First-principles data

Ti2V3N5 [C2/m] by DFT (r2SCAN) → formation energy -1.55 eV/atom